Calculated properties

crystal  space group  method  result
pyrochlore lutetium hafnate  Fd-3m  PBEsol  arithmetic mean of the Voigt and Reuss shear moduli 103.3 GPa; Young's modulus (Voigt–Reuss–Hill average) 261.9 GPa; elastic tensor component C11 346.4 GPa; elastic tensor component C12 108.6 GPa; elastic tensor component C44 94.04 GPa
Ta3Nb  Fm-3m  SevenNet-l3i5 (machine-learned potential)  arithmetic mean of the Voigt and Reuss shear moduli 16.58 GPa; Young's modulus (Voigt–Reuss–Hill average) 48.33 GPa; elastic tensor component C11 231.4 GPa; elastic tensor component C12 170.5 GPa; elastic tensor component C44 10.76 GPa; Hill-averaged Poisson ratio 0.458
Cu2MgSnTe4  I-4  PET-OMat-S (machine-learned potential)  arithmetic mean of the Voigt and Reuss shear moduli 16.68 GPa; Young's modulus (Voigt–Reuss–Hill average) 44.18 GPa; elastic tensor component C11 55.94 GPa; elastic tensor component C12 34.99 GPa; elastic tensor component C13 35.00 GPa; elastic tensor component C33 55.08 GPa
ordered Mo0.5W0.5Co2  F-43m  PET-OMat-S (machine-learned potential)  arithmetic mean of the Voigt and Reuss shear moduli 123.6 GPa; Young's modulus (Voigt–Reuss–Hill average) 311.1 GPa; elastic tensor component C11 374.2 GPa; elastic tensor component C12 134.6 GPa; elastic tensor component C44 126.2 GPa; Hill-averaged Poisson ratio 0.258
Mg2HgZnO4  Amm2  MACE-MPA-0 (machine-learned potential)  arithmetic mean of the Voigt and Reuss shear moduli 26.76 GPa; Young's modulus (Voigt–Reuss–Hill average) 73.20 GPa; Hill-averaged Poisson ratio 0.368; longitudinal acoustic velocity (polycrystalline average) 4.824 km/s; shear sound speed (polycrystalline) 2.206 km/s; Debye characteristic temperature from elastic data 305.0 K
ordered Cd0.5Hg0.5S0.5Se0.5  Pmm2  LDA  arithmetic mean of the Voigt and Reuss shear moduli 15.84 GPa; Young's modulus (Voigt–Reuss–Hill average) 43.69 GPa; Hill-averaged Poisson ratio 0.379; longitudinal acoustic velocity (polycrystalline average) 3.480 km/s; shear sound speed (polycrystalline) 1.534 km/s; Debye characteristic temperature from elastic data 173.7 K
GeO6Sr2Ti  Fm-3m  SevenNet-l3i5 (machine-learned potential)  arithmetic mean of the Voigt and Reuss shear moduli 100.8 GPa; Young's modulus (Voigt–Reuss–Hill average) 252.1 GPa; Hill-averaged Poisson ratio 0.250; longitudinal acoustic velocity (polycrystalline average) 7.415 km/s; shear sound speed (polycrystalline) 4.279 km/s; Debye characteristic temperature from elastic data 621.0 K
Mn6TeSe5  R32  MACE-MPA-0 (machine-learned potential)  arithmetic mean of the Voigt and Reuss shear moduli 24.87 GPa; Young's modulus (Voigt–Reuss–Hill average) 64.28 GPa; Hill-averaged Poisson ratio 0.292; longitudinal acoustic velocity (polycrystalline average) 3.855 km/s; shear sound speed (polycrystalline) 2.089 km/s; Debye characteristic temperature from elastic data 252.8 K